According to r²SCAN+rVV10+SOC, monoclinic Pb2HgI2Cl2 (Cm) has a harmonic mean of the directional hole effective masses of 0.470 mₑ.
According to r2SCAN meta-GGA, monoclinic ZnMg3Ge4O12 (C2) has an electron band mass of 0.35 mₑ.